First-principles data

HSE predicts that a ScTi2N2(010) slab (No. 71) (4.1 Å thin film) has a theoretical band gap of 0.00 eV.

r²SCAN gives NbMoRu6 (No. 123) a lattice constant a of 3.849 Å and a lattice constant c of 7.703 Å.